Simulation summary

Compound	Symmetry	Case	Theory	Ionization potential [eV]
K3BAs2	C2/c	(001) surface, ending in K over As, from the bulk band edges	HSE06	2.62